r²SCAN gives Cs₂Au (No. 63) a smallest eigenvalue of the plasma frequency tensor of 1.45 eV, a solar-weighted absorptance of a planar surface of 75 %, a visible light transmittance of a film 200 nm thick of 3 % and a median-to-maximum ratio of the plasma frequencies along the three principal axes of 0.86.
r²SCAN predicts that TlWO₃ (No. 221) has a smallest eigenvalue of the plasma frequency tensor of 5.11 eV, a solar-weighted absorptance of a planar surface of 47 % and a visible light transmittance of a film 200 nm thick of 19 %.
GGA-PBEsol gives ScAlB₄ (No. 191) (wavelength: 555, thickness: 10) a smallest eigenvalue of the plasma frequency tensor of 4.99 eV, a median-to-maximum ratio of the plasma frequencies along the three principal axes of 0.71, an optical transmission window width above the lowest-energy plasmon of 0.00 eV, an optical reflectance for 555 nm light of 27 %, a plasmonic quality factor −ε1/ε2 at 555 nm of 0.00 and a L* of 60.
r²SCAN predicts that Ca₂Tl (No. 194) (wavelength: 300, thickness: 10) has a smallest eigenvalue of the plasma frequency tensor of 2.45 eV, a median-to-maximum ratio of the plasma frequencies along the three principal axes of 0.62, an optical reflectance for 300 nm light of 43 %, a plasmonic quality factor −ε1/ε2 at 300 nm of 0.27, a L* of 81 and a color coordinate a* of 0.00.
GGA-PBEsol predicts that Ta₂Cd₆SnC (No. 166) (wavelength: 532, thickness: 10) has a smallest eigenvalue of the plasma frequency tensor of 4.96 eV, a median-to-maximum ratio of the plasma frequencies along the three principal axes of 1, an optical reflectance for 532 nm light of 81 %, a plasmonic quality factor −ε1/ε2 at 532 nm of 1.58, a L* of 92 and a color coordinate a* of -3.
r²SCAN gives CaHf₂SeS₃ (No. 6) a smallest eigenvalue of the plasma frequency tensor of 1.79 eV, a solar-weighted absorptance of a planar surface of 57 %, a plasmonic quality factor −ε1/ε2 at 633 nm of 0.00, an optical reflectance for 633 nm light of 12 %, a visible light transmittance of a film 10 nm thick of 77 % and a reflectance difference between polarizations at 633 nm of 26 points.
r²SCAN gives Heusler Pd₂ZrAl a smallest eigenvalue of the plasma frequency tensor of 4.64 eV, a solar-weighted absorptance of a planar surface of 46 %, a plasmonic quality factor −ε1/ε2 at 633 nm of 0.00, an optical reflectance for 633 nm light of 38 % and a luminous transmittance T_lum at a film thickness of 10 nm of 38 %.
r²SCAN gives PdAu2Cd (P4/mmm) (wavelength: 633, thickness: 10) a smallest eigenvalue of the plasma frequency tensor of 4.65 eV, an optical reflectance for 633 nm light of 70 %, a plasmonic quality factor −ε1/ε2 at 633 nm of 0.88, a L* of 82, a color coordinate a* of 4 and a CIE 1976 colour parameter b* of 8.
GGA-PBEsol gives MgPd₂Pb (No. 225) (wavelength: 633, thickness: 10) a smallest eigenvalue of the plasma frequency tensor of 6.30 eV, a median-to-maximum ratio of the plasma frequencies along the three principal axes of 1, an optical reflectance for 633 nm light of 33 %, a plasmonic quality factor −ε1/ε2 at 633 nm of 0.00, a L* of 67 and a color coordinate a* of -2.
r²SCAN+rVV10 predicts that Sr14C38P7 (P-3) (wavelength: 633, thickness: 10) has a smallest eigenvalue of the plasma frequency tensor of 0.33 eV, a median-to-maximum ratio of the plasma frequencies along the three principal axes of 1, an optical transmission window width above the lowest-energy plasmon of 0.00 eV, an optical reflectance for 633 nm light of 19 %, a plasmonic quality factor −ε1/ε2 at 633 nm of 0.00 and a L* of 53.
r²SCAN predicts that CaBiI (No. 129) has a smallest eigenvalue of the plasma frequency tensor of 0.45 eV, a solar-weighted absorptance of a planar surface of 43 %, a plasmonic quality factor −ε1/ε2 at 633 nm of 0.21, an optical reflectance for 633 nm light of 65 %, a visible light transmittance of a film 10 nm thick of 80 % and a reflectance difference between polarizations at 633 nm of 57 points.
r²SCAN+rVV10 predicts that Ca₃Au₄P₄ (No. 164) has a smallest eigenvalue of the plasma frequency tensor of 0.77 eV, a solar-weighted absorptance of a planar surface of 53 %, a plasmonic quality factor −ε1/ε2 at 633 nm of 0.00 and an optical reflectance for 633 nm light of 33 %.
r²SCAN gives Li₂MgAl (No. 216) a smallest eigenvalue of the plasma frequency tensor of 6.31 eV, a solar-weighted absorptance of a planar surface of 32 %, a plasmonic quality factor −ε1/ε2 at 250 nm of 2.59, an optical reflectance for 250 nm light of 76 %, a visible light transmittance of a film 10 nm thick of 13 % and a reflectance difference between polarizations at 250 nm of 0 points.
r²SCAN gives Mg₃B₅C (No. 189) a smallest eigenvalue of the plasma frequency tensor of 5.39 eV, a solar-weighted absorptance of a planar surface of 41 %, a plasmonic quality factor −ε1/ε2 at 633 nm of 0.25, an optical reflectance for 633 nm light of 46 %, a visible light transmittance of a film 10 nm thick of 65 % and a reflectance difference between polarizations at 633 nm of 51 points.
GGA-PBEsol predicts that MgPd₂Sn (No. 225) (wavelength: 633, thickness: 10) has a smallest eigenvalue of the plasma frequency tensor of 7.38 eV, a median-to-maximum ratio of the plasma frequencies along the three principal axes of 1, an optical transmission window width above the lowest-energy plasmon of 0.00 eV, an optical reflectance for 633 nm light of 54 %, a plasmonic quality factor −ε1/ε2 at 633 nm of 1.06 and a L* of 58.
r²SCAN predicts that AgS₂ (No. 205) has a smallest eigenvalue of the plasma frequency tensor of 4.48 eV, a solar-weighted absorptance of a planar surface of 50 % and a visible light transmittance of a film 200 nm thick of 15 %.
GGA-PBEsol gives Ba₅Mg₃₀P₇ (No. 123) (wavelength: 532, thickness: 10) a smallest eigenvalue of the plasma frequency tensor of 0.31 eV, a median-to-maximum ratio of the plasma frequencies along the three principal axes of 1, an optical reflectance for 532 nm light of 66 %, a plasmonic quality factor −ε1/ε2 at 532 nm of 1.20, a L* of 86 and a color coordinate a* of 0.00.
r²SCAN+rVV10 gives NaCu₂S₂ (No. 166) a smallest eigenvalue of the plasma frequency tensor of 0.30 eV, a solar-weighted absorptance of a planar surface of 55 %, a plasmonic quality factor −ε1/ε2 at 633 nm of 0.00 and an optical reflectance for 633 nm light of 54 %.
r²SCAN predicts that MgTi3N4 (Pm-3m) has a smallest eigenvalue of the plasma frequency tensor of 5.62 eV, a solar-weighted absorptance of a planar surface of 48 %, a visible light transmittance of a film 200 nm thick of 4 % and a median-to-maximum ratio of the plasma frequencies along the three principal axes of 1.
r²SCAN+rVV10 predicts that RbScBr3 (P63/mmc) has a smallest eigenvalue of the plasma frequency tensor of 0.78 eV, a solar-weighted absorptance of a planar surface of 80 %, a plasmonic quality factor −ε1/ε2 at 633 nm of 0.00 and an optical reflectance for 633 nm light of 6 %.
GGA-PBEsol gives MgPdZn (No. 129) (wavelength: 800, thickness: 10) a smallest eigenvalue of the plasma frequency tensor of 6.46 eV, a median-to-maximum ratio of the plasma frequencies along the three principal axes of 1, an optical reflectance for 800 nm light of 86 %, a plasmonic quality factor −ε1/ε2 at 800 nm of 2.03, a L* of 92 and a color coordinate a* of -2.
GGA-PBEsol predicts that CaMoO3 (Pnma) (wavelength: 633, thickness: 10) has a smallest eigenvalue of the plasma frequency tensor of 3.68 eV, a median-to-maximum ratio of the plasma frequencies along the three principal axes of 0.97, an optical transmission window width above the lowest-energy plasmon of 1.24 eV, an optical reflectance for 633 nm light of 77 %, a plasmonic quality factor −ε1/ε2 at 633 nm of 3.55 and a L* of 67.
GGA-PBEsol gives NaMo₂S₄ (No. 12) (wavelength: 633, thickness: 10) a smallest eigenvalue of the plasma frequency tensor of 0.39 eV, a median-to-maximum ratio of the plasma frequencies along the three principal axes of 0.37, an optical reflectance for 633 nm light of 33 %, a plasmonic quality factor −ε1/ε2 at 633 nm of 0.00, a L* of 65 and a color coordinate a* of -1.
r²SCAN predicts that K9Ca3Rh4Si4 (P4/mmm) has a smallest eigenvalue of the plasma frequency tensor of 2.55 eV, a solar-weighted absorptance of a planar surface of 40 %, a plasmonic quality factor −ε1/ε2 at 633 nm of 0.96, an optical reflectance for 633 nm light of 54 %, a visible light transmittance of a film 10 nm thick of 69 % and a reflectance difference between polarizations at 633 nm of 34 points.
GGA-PBE predicts that ZrCu₂Be (No. 225) (wavelength: 633, thickness: 10) has a smallest eigenvalue of the plasma frequency tensor of 4.28 eV, an energy of the lowest plasmon mode of 15.14 eV, an optical reflectance for 633 nm light of 45 %, a plasmonic quality factor −ε1/ε2 at 633 nm of 0.06, a L* of 69 and a color coordinate a* of 5.
GGA-PBEsol gives PtZnGe (Pnma) (wavelength: 633, thickness: 10) a smallest eigenvalue of the plasma frequency tensor of 6.01 eV, a median-to-maximum ratio of the plasma frequencies along the three principal axes of 0.87, an optical reflectance for 633 nm light of 76 %, a plasmonic quality factor −ε1/ε2 at 633 nm of 1.52, a L* of 84 and a color coordinate a* of 3.
r²SCAN predicts that Cr₃GeC (No. 63) (wavelength: 532, thickness: 10) has a smallest eigenvalue of the plasma frequency tensor of 1.11 eV, a median-to-maximum ratio of the plasma frequencies along the three principal axes of 0.84, an optical reflectance for 532 nm light of 51 %, a plasmonic quality factor −ε1/ε2 at 532 nm of 0.00, a L* of 77 and a color coordinate a* of -1.
r²SCAN+rVV10 gives WOBrF (Immm) a smallest eigenvalue of the plasma frequency tensor of 0.22 eV, a solar-weighted absorptance of a planar surface of 58 %, a plasmonic quality factor −ε1/ε2 at 633 nm of 1.25 and an optical reflectance for 633 nm light of 58 %.
GGA-PBEsol gives ZnSc₂Te₅ (No. 156) (wavelength: 1550, thickness: 10) a smallest eigenvalue of the plasma frequency tensor of 1.26 eV, a median-to-maximum ratio of the plasma frequencies along the three principal axes of 1, an optical reflectance for 1550 nm light of 69 %, a plasmonic quality factor −ε1/ε2 at 1550 nm of 0.71, a L* of 67 and a color coordinate a* of -1.
r²SCAN gives YSbTe₄ (No. 129) (wavelength: 850, thickness: 10) a smallest eigenvalue of the plasma frequency tensor of 0.69 eV, an optical reflectance for 850 nm light of 76 %, a plasmonic quality factor −ε1/ε2 at 850 nm of 1.87, a L* of 82, a color coordinate a* of 1 and a CIE 1976 colour parameter b* of 13.
GGA-PBE gives Hf₂TaN₄ (No. 65) (wavelength: 633, thickness: 10) a smallest eigenvalue of the plasma frequency tensor of 3.86 eV, an optical transmission window width above the lowest-energy plasmon of 0.37 eV, an optical reflectance for 633 nm light of 20 %, a plasmonic quality factor −ε1/ε2 at 633 nm of 0.00, a L* of 60 and a color coordinate a* of -8.
r²SCAN gives TiTaMo₃S₁₀ (No. 8) (wavelength: 633, thickness: 10) a smallest eigenvalue of the plasma frequency tensor of 0.25 eV, a median-to-maximum ratio of the plasma frequencies along the three principal axes of 0.65, an optical reflectance for 633 nm light of 32 %, a plasmonic quality factor −ε1/ε2 at 633 nm of 0.00, a L* of 66 and a color coordinate a* of -2.